Cr2NiRh5 (I4/mmm) was studied in r²SCAN, where its reflectance (450 nm) equals 69 %, its reflectance (550 nm) equals 67 %, its reflectance (633 nm) equals 69 % and its reflectance (650 nm) equals 68 %.
Ni2IrTe6 (C2/m) was studied in r2SCAN+rVV10, where its reflectance (450 nm) equals 51 %, its reflectance (550 nm) equals 58 %, its reflectance (633 nm) equals 60 % and its reflectance (650 nm) equals 60 %.
PtAg6Au5 (Immm) was studied in r²SCAN, where its reflectance (450 nm) equals 50 %, its reflectance (550 nm) equals 66 %, its reflectance (633 nm) equals 75 % and its reflectance (650 nm) equals 76 %.
Within r²SCAN, SrPd6Al12 (R-3m) is found to have a reflectance (450 nm) of 59 %, a reflectance (550 nm) of 60 %, a reflectance (633 nm) of 59 % and a reflectance (650 nm) of 60 %.
Pt6CdSn (P4/mmm) was studied in r²SCAN, where its reflectance (450 nm) equals 58 %, its reflectance (550 nm) equals 67 %, its reflectance (633 nm) equals 68 % and its reflectance (650 nm) equals 67 %.
Within r²SCAN, Ca6AgIn2 (P4_2/mnm) is found to have a reflectance (450 nm) of 66 %, a reflectance (550 nm) of 67 %, a reflectance (633 nm) of 69 % and a reflectance (650 nm) of 69 %.
Sr2Cu4BiAs3 (P-4m2) was studied in r²SCAN, where its reflectance (450 nm) equals 42 %, its reflectance (550 nm) equals 37 %, its reflectance (633 nm) equals 29 % and its reflectance (650 nm) equals 30 %.
Within r2SCAN+rVV10, SrHfBi2 (R-3m) is found to have a reflectance (450 nm) of 39 %, a reflectance (550 nm) of 33 %, a reflectance (633 nm) of 42 % and a reflectance (650 nm) of 46 %.
Within r²SCAN, Sc3Cu4Ge2Si2 (Immm) is found to have a reflectance (450 nm) of 50 %, a reflectance (550 nm) of 50 %, a reflectance (633 nm) of 50 % and a reflectance (650 nm) of 50 %.
Within r²SCAN, WCr3 (P4/mmm) is found to have a reflectance (450 nm) of 58 %, a reflectance (550 nm) of 58 %, a reflectance (633 nm) of 59 % and a reflectance (650 nm) of 59 %.
Mg6PtSn2 (Immm) was studied in r²SCAN, where its reflectance (450 nm) equals 50 %, its reflectance (550 nm) equals 40 %, its reflectance (633 nm) equals 50 % and its reflectance (650 nm) equals 53 %.
Within r²SCAN, Nb2WFe (P4/mmm) is found to have a reflectance (450 nm) of 59 %, a reflectance (550 nm) of 60 %, a reflectance (633 nm) of 58 % and a reflectance (650 nm) of 57 %.